First-principles data

Formula & Space group & System & Method & E_vac − E_CBM [eV] \\
\hline
ScInS3 & - & sheet & DFT (r2SCAN) & 4.50 \\
(001)-oriented ZrZn2F8 surface & C2/m, No. 12 & 8.5 Å thick layer & vdW-DF3-opt2 & 3.76 \\